Simulation summary

Q: What does DFT-r2SCAN give for V5W4Cr (P4/mmm)?
A: The E_form is -0.04 eV/atom.

Task: estimate the DFT-r2SCAN result for ScTaB4 (P6/mmm).
Answer: E_form -0.94 eV/atom